{"compound": "rhombohedral BaMnF6 (barium manganese fluoride)", "space_group": "R-3m, no. 166", "method": "r²SCAN+U", "formation energy [eV/atom]": -3.29}
{"compound": "tetragonal USiSe", "space_group": "I4/mmm, no. 139", "method": "PBE", "volume [Å³/atom]": 20.8}